DFT results

According to HSE06, Cu₂GePSr (#107) has a calculated band gap of 0.00 eV.
According to GW (G0W0 from r2SCAN), Hg₃Pb₂Te₅ (#119) has a calculated smallest direct gap of 1.091 eV.
According to r²SCAN, HgTe (#216) (+1% [111] uniaxial strain) has a mean lattice thermal conductivity at 300 K of 1.257 W/(m K), a lattice thermal conductivity across the c axis at 300 K of 1.239 W/(m K), a lattice thermal conductivity along the c axis at 300 K of 1.294 W/(m K) and a mean lattice thermal conductivity at 300 K with a single isotope of each element of 1.260 W/(m K). Experiment gives HgTe (F-43m) a thermal conductivity of 2 W/(m K) (298 K, undoped). Experiment gives unstrained HgTe (F-43m) a thermal conductivity of 2.1 W/(m K) (293 K) and a thermal conductivity of 0.02 W/(cm K).
At the LC-ωPBE level, AuSbSe₂ (#166) shows a calculated smallest direct gap of 5.995 eV.
According to PET-OMAD-S (machine-learned potential), TiNbRu2 (P4/mmm) (+3.6% shear strain between [100] and [001]) has an energy relative to the unstrained cell of 4.704 meV/atom and a shear stress of 2.837 GPa.
At the PBEsol level, Lu₂NaNbO₆ (#146) shows a lowest optical phonon at the zone centre (negative if imaginary) of 103.7 cm⁻¹, a mean electronic relative permittivity of 4.289, a long-wavelength refractive index (mean over directions) of 2.071 and a birefringence (extraordinary less ordinary index) of -0.059.
At the r²SCAN level, AsCuPd (#216) (remark: without LO-TO splitting) shows a top optical phonon of 200 cm-1.
According to MS2, La₃P₃Se₂Sr₃Te (#8) (remark: doubtful: it includes the strain energy of another functional's geometry) has an energy of mixing from SrLaPSe and SrLaPTe in the R3m structure of 8.642 meV/atom.